First-principles data

Formula & Case & Functional & Remark & Result \\
\hline
free-standing puckered SnS ML with Zn at one Sn site & - & HSE06 & depends on the cell's size; one charge is never the lowest in HSE06 (negative U); an unsure charge correction; such values missed their lab check & transition level ε(+2/+1) measured from the VBM 0.29 eV; transition level ε(+2/+1) measured down from the CBM 1.94 eV; Fermi-level position of the +2/+1 charge-state transition, with the vacuum level as zero -4.92 eV \\
clean ruthenium (0001) surface & ordered monolayer of the phosphonic acid C8H19O3P (R-PO(OH)2 → RPO3H* + ½ H2, R = octyl), molecules packed at 3.97 per nm², 1 to a cell & rev-vdW-DF2 & not checked against measurements & average reaction energy per adsorbate (uncoated surface and gas as reference, negative = favourable) -2.63 eV; grafting energy per unit area from the vapour onto the ungrafted surface (negative = favourable) -10.4 eV/nm²; φ (uncoated substrate) 5.34 eV \\